Simulation summary

formula	symmetry	system	functional	density of states within about 0.4 eV of the Fermi level [states/eV per atom]
Sc3ZrO6	P2_1/m, No. 11	substitutional Br impurity at the O site (site 2 of 6), 1 of 24 replaced	BEEF-vdW	0.130
PtCu3	Pm-3m	-	rev-vdW-DF2	0.498
Au8Cu4Bi	C2/m	-	DFT-PBEsol	0.365
Ag13In3	Amm2, No. 38	neutral In on the Ag site (site 4 of 7), 32-site supercell	OFR2	0.275